Computed values

crystal & space group & case & theory & remark & result \\
\hline
cubic RhAl (rhodium aluminide) & Pm-3m, cubic & freestanding nanowire (growth direction [111], diameter 0.44 nm), 6 atoms per repeat, as Al3Rh3 & RPBE on rescaled r2SCAN geometries & not checked against measurements & excess energy over the bulk crystal (0 K) 1.572 eV/atom; excess energy per nominal surface area (0 K) 2.05 J/m² \\
Cu & Fm-3m & free-standing 1.57 nm diameter [110] nanowire, 43 atoms per repeat & DFT-r2SCAN & not checked against measurements & excess energy over the bulk crystal (0 K) 0.315 eV/atom; excess energy per nominal surface area (0 K) 1.74 J/m² \\
tetragonal Mo2N (dimolybdenum nitride) & I4_1/amd, tetragonal & freestanding 0.37 nm (101) film, 6 atomic layers, both faces Mo-terminated and cut 0.94 Å above the next Mo/N layer & RPBE on rescaled r2SCAN geometries & not checked against measurements & excess energy over the bulk crystal (0 K) 1.016 eV/atom; excess energy per nominal surface area (0 K) 2.52 J/m² \\
cubic Au (gold) & Fm-3m, cubic & freestanding nanowire (growth direction [100], diameter 1.07 nm), 21 atoms per repeat & RPBE on rescaled r2SCAN geometries & not checked against measurements & excess energy over the bulk crystal (0 K) 0.316 eV/atom; excess energy per nominal surface area (0 K) 0.74 J/m² \\
cubic ZrN (zirconium nitride) & Fm-3m, cubic & freestanding nanowire (growth direction [110], diameter 0.61 nm), 8 atoms per repeat, as Zr4N4 & DFT-r2SCAN & not checked against measurements; magnetic here, unlike the bulk, perhaps spuriously & excess energy over the bulk crystal (0 K) 1.191 eV/atom; excess energy per nominal surface area (0 K) 2.44 J/m² \\
cubic Mo (molybdenum) & Im-3m, cubic & freestanding nanowire (growth direction [100], diameter 0.62 nm), 6 atoms per repeat & RPBE on rescaled r2SCAN geometries & not checked against measurements & excess energy over the bulk crystal (0 K) 1.714 eV/atom; excess energy per nominal surface area (0 K) 2.66 J/m² \\
cubic CoAl (cobalt aluminide) & Pm-3m, cubic & freestanding 4.99 nm (110) film, 25 atomic layers & DFT-PBEsol & not checked against measurements & excess energy over the bulk crystal (0 K) 0.067 eV/atom; excess energy per nominal surface area (0 K) 2.40 J/m² \\
hexagonal MoP (molybdenum phosphide) & P-6m2, hexagonal & freestanding nanowire (growth direction [2-1-10], diameter 1.58 nm), 44 atoms per repeat, as Mo22P22 & PBEsol on rescaled r2SCAN geometries & not checked against measurements & excess energy over the bulk crystal (0 K) 0.599 eV/atom; excess energy per nominal surface area (0 K) 2.67 J/m² \\
NiSi2 & Fm-3m & free-standing 1.55 nm thick (111) film, 15 atomic layers, both faces Si-terminated and cut 0.78 Å above the next Ni layer & DFT-r2SCAN & not checked against measurements & excess energy over the bulk crystal (0 K) 0.119 eV/atom; excess energy per nominal surface area (0 K) 1.14 J/m² \\
tetragonal CuAl2 (copper dialuminide) & I4/mcm, tetragonal & freestanding 1.13 nm (110) film, 11 atomic layers, both faces Al-terminated and cut 0.77 Å above the next Cu layer & PBEsol on rescaled r2SCAN geometries & not checked against measurements & excess energy over the bulk crystal (0 K, surplus atoms referred to Cu metal) 0.180 eV/atom; excess energy per nominal surface area (0 K, surplus atoms referred to Cu metal) 1.13 J/m² \\
cubic Ta (tantalum) & Im-3m, cubic & freestanding 0.48 nm (111) film, 5 atomic layers & DFT-r2SCAN & not checked against measurements; magnetic here, unlike the bulk, perhaps spuriously & excess energy over the bulk crystal (0 K) 1.387 eV/atom; excess energy per nominal surface area (0 K) 2.93 J/m² \\
hexagonal Os (osmium) & P6_3/mmc, hexagonal & freestanding 0.86 nm (0001) film, 4 atomic layers & PBEsol on rescaled r2SCAN geometries & not checked against measurements & excess energy over the bulk crystal (0 K) 0.685 eV/atom; excess energy per nominal surface area (0 K) 3.40 J/m² \\
cubic W (tungsten) & Im-3m, cubic & freestanding 1.75 nm (100) film, 11 atomic layers & PBEsol on rescaled r2SCAN geometries & not checked against measurements & excess energy over the bulk crystal (0 K) 0.492 eV/atom; excess energy per nominal surface area (0 K) 4.35 J/m² \\
hexagonal WC (tungsten carbide) & P-6m2, hexagonal & freestanding nanowire (growth direction [0001], diameter 0.61 nm), 8 atoms per repeat, as W4C4 & PBEsol on rescaled r2SCAN geometries & not checked against measurements; partly reconstructed from the ideal cut & excess energy over the bulk crystal (0 K) 1.560 eV/atom; excess energy per nominal surface area (0 K) 3.69 J/m² \\
orthorhombic TiSi (titanium monosilicide) & Pnma, orthorhombic & freestanding nanowire (growth direction [010], diameter 0.56 nm), 6 atoms per repeat, as Ti3Si3 & DFT-r2SCAN & not checked against measurements; magnetic here, unlike the bulk, perhaps spuriously & excess energy over the bulk crystal (0 K) 1.505 eV/atom; excess energy per nominal surface area (0 K) 2.27 J/m² \\
orthorhombic NiSi (nickel monosilicide) & Pnma, orthorhombic & freestanding nanowire (growth direction [001], diameter 0.74 nm), 20 atoms per repeat, as Ni10Si10 & PBEsol on rescaled r2SCAN geometries & not checked against measurements; partly reconstructed from the ideal cut & excess energy over the bulk crystal (0 K) 0.905 eV/atom; excess energy per nominal surface area (0 K) 2.26 J/m² \\
cubic Co (cobalt) & Fm-3m, cubic & freestanding nanowire (growth direction [111], diameter 0.56 nm), 14 atoms per repeat & DFT-PBEsol & not checked against measurements & excess energy over the bulk crystal (0 K) 1.467 eV/atom; excess energy per nominal surface area (0 K) 3.14 J/m² \\
hexagonal Ru (ruthenium) & P6_3/mmc, hexagonal & freestanding 1.71 nm (0001) film, 8 atomic layers & PBEsol on rescaled r2SCAN geometries & not checked against measurements & excess energy over the bulk crystal (0 K) 0.298 eV/atom; excess energy per nominal surface area (0 K) 3.04 J/m² \\
tetragonal WSi2 (tungsten disilicide) & I4/mmm, tetragonal & freestanding nanowire (growth direction [100], diameter 1.65 nm), 51 atoms per repeat, as W17Si34 & PBEsol on rescaled r2SCAN geometries & not checked against measurements & excess energy over the bulk crystal (0 K) 0.583 eV/atom; excess energy per nominal surface area (0 K) 2.87 J/m² \\
cubic Nb (niobium) & Im-3m, cubic & freestanding 0.66 nm (100) film, 4 atomic layers & DFT-r2SCAN & not checked against measurements; magnetic here, unlike the bulk, perhaps spuriously & excess energy over the bulk crystal (0 K) 0.907 eV/atom; excess energy per nominal surface area (0 K) 2.64 J/m² \\
tetragonal MoSi2 (molybdenum disilicide) & I4/mmm, tetragonal & freestanding 0.68 nm (110) film, 3 atomic layers & DFT-r2SCAN & not checked against measurements & excess energy over the bulk crystal (0 K) 0.559 eV/atom; excess energy per nominal surface area (0 K) 2.28 J/m² \\
cubic Ag (silver) & Fm-3m, cubic & freestanding 1.42 nm (111) film, 6 atomic layers & DFT-r2SCAN & not checked against measurements & excess energy over the bulk crystal (0 K) 0.139 eV/atom; excess energy per nominal surface area (0 K) 0.91 J/m² \\
cubic NiAl (nickel monoaluminide) & Pm-3m, cubic & freestanding nanowire (growth direction [111], diameter 0.42 nm), 6 atoms per repeat, as Al3Ni3 & RPBE on rescaled r2SCAN geometries & not checked against measurements & excess energy over the bulk crystal (0 K) 1.304 eV/atom; excess energy per nominal surface area (0 K) 1.83 J/m² \\
tetragonal TaP (tantalum phosphide) & I4_1md, tetragonal & freestanding 1.74 nm (112) film, 16 atomic layers, unlike faces with the top one Ta-terminated & DFT-r2SCAN & not checked against measurements; magnetic here, unlike the bulk, perhaps spuriously & excess energy over the bulk crystal (0 K) 0.266 eV/atom; excess energy per nominal surface area (0 K) 2.35 J/m² \\